Simulation summary

We ran r²SCAN+rVV10 with HSE06 band edges on orthorhombic LaAsTe(100) contacted by monoclinic TaSe3(10-1) (remark: this method failed a lab check: a barrier's change between two metals on one substrate) and found that its n-SBH is 0.448 eV.
We ran r²SCAN+rVV10 with HSE06 band edges on the TiO2-ended BaTiO3(001)/Co(0001) interface and found that its n-SBH is 0.176 eV.
We ran r²SCAN+rVV10 with HSE06 band edges on t-ZrO2(100) contacted by 3C-Ag(111), coincidence cell 4 (remark: this method failed a lab check: a barrier's change between two metals on one substrate) and found that its n-SBH is 2.11 eV and its p-SBH is 3.58 eV.
We ran r²SCAN+rVV10 with HSE06 band edges on Pm-3m Ti3InN(111) on Pmc21 AlInN2(100) [wurtzite (11-20)] (remark: this method failed a lab check: a barrier's change between two metals on one substrate) and found that its n-SBH is 0.518 eV and its p-SBH is 2.00 eV.
When the amorphous Nb0.6Ge0.4O2.3–4H-SiC interface is calculated with r²SCAN with hybrid band edges (remark: a learned potential made the glass; this method failed a lab check: barrier for electrons), the conduction-edge offset (Nb0.6Ge0.4O2.3 minus 4H-SiC) is 0.303 eV.
We ran r²SCAN+rVV10 with HSE06 band edges on hexagonal Ba4Ta2O9(0001) contacted by 3C-Ag(100) (remark: this method failed a lab check: a barrier's change between two metals on one substrate) and found that its n-SBH is 4.65 eV and its p-SBH is 0.947 eV.
We ran r²SCAN+rVV10 with HSE06 band edges on cubic spinel ZnAl2S4(111) contacted by orthorhombic Pd2B(110) (remark: this method failed a lab check: a barrier's change between two metals on one substrate) and found that its n-SBH is 1.93 eV and its p-SBH is 1.48 eV.
When monolayer α-In2Se3 (octahedral In down) in contact with Bi(0001) is calculated with r²SCAN+rVV10 with HSE06 band edges (remark: this method failed a lab check: a barrier's change between two contacts, against spectra), the n-SBH is -0.421 eV and the p-SBH is 1.96 eV.
When cubic NaCl(100) contacted by CsCl-type HoMg(100) is calculated with r²SCAN+rVV10 with HSE06 band edges (remark: this method failed a lab check: a barrier's change between two metals on one substrate; 4f levels left out), the n-SBH is 0.738 eV and the p-SBH is 5.95 eV.
We ran r²SCAN+rVV10 with HSE06 band edges on P63/mmc Re(0001) on Pa-3 SrN2O6(111) (remark: this method failed a lab check: a barrier's change between two metals on one substrate) and found that its n-SBH is 1.34 eV and its p-SBH is 4.44 eV.
When Fm-3m Cu(100) on Pm-3m BaSnO3(100) is calculated with r²SCAN+rVV10 with HSE06 band edges (remark: this method failed a lab check: a barrier's change between two metals on one substrate), the n-SBH is -0.412 eV and the p-SBH is 3.00 eV.
When rhombohedral InBO3(10-11) contacted by 3C-Ag(110) is calculated with r²SCAN+rVV10 with HSE06 band edges (remark: this method failed a lab check: a barrier's change between two metals on one substrate), the n-SBH is 1.35 eV and the p-SBH is 3.41 eV.